C15 TaV2 [Fd-3m] (+1.6% biaxial strain in the (111) plane) was studied in PET-MAD-S 1.6 (machine-learned potential), where its lowest zone-center optical phonon frequency (negative if imaginary) equals 140.4 1/cm.
PtCdH6 [#148] (lattice parameters set to PdPtH6 values) was studied in hybrid DFT (HSE06), where its lowest zone-center optical phonon frequency (negative if imaginary) equals -27.51 1/cm.
Al2RhNi [#225] was studied in PET-OMat-S (machine-learned potential), where its lowest zone-center optical phonon frequency (negative if imaginary) equals 164.3 1/cm.
Within DFT (r2SCAN), AlAg2BS4 [#82] is found to have a lowest zone-center optical phonon frequency (negative if imaginary) of 37.35 1/cm, an ε∞ (isotropic average) of 6.058, an orientationally averaged refractive index in the long-wavelength limit of 2.461 and a birefringence n∥ − n⊥ relative to the optic axis of -0.098.